SCAN+rVV10 run on Pb3SnSe2Te2 [Fmm2] finished: mixing enthalpy with respect to Pmm2 Pb2SeTe and Pmm2 Sn2SeTe = 0.188 meV per atom